Computed values

At the RPA on RPBE's orbitals, for r²SCAN's lowest face level, tetragonal Pd2Ag2Al (I4/mmm, tetragonal) shows an E_surf (RPA) of 1.25 J/m².
According to RPA on RPBE's orbitals, for r²SCAN's lowest face, AlB2-type YB2 has an E_surf (RPA) of 2.00 J/m².
At the RPA on RPBE's orbitals, for r²SCAN's lowest face level, B2 PdBe (Pm-3m) shows an E_surf (RPA) of 2.08 J/m².
According to RPA on RPBE's orbitals, for r²SCAN's lowest face, TaPd (P4/nmm) has an E_surf (RPA) of 2.36 J/m².
According to RPA on RPBE's orbitals, for r²SCAN+rVV10's lowest face, alpha-AgGaO2 (R-3m, rhombohedral) has an E_surf (RPA) of 0.86 J/m².
At the RPA on RPBE's orbitals, for r²SCAN's lowest face level, CsCl-type CaCd shows an E_surf (RPA) of 0.74 J/m².
At the RPA on RPBE's orbitals, for r²SCAN's lowest face level, rhombohedral RbLaO2 (R-3m, rhombohedral) shows an E_surf (RPA) of 0.56 J/m².
According to RPA on RPBE's orbitals, for r²SCAN's lowest face, trigonal HgSb2 (P-3m1, trigonal) has an E_surf (RPA) of 0.31 J/m².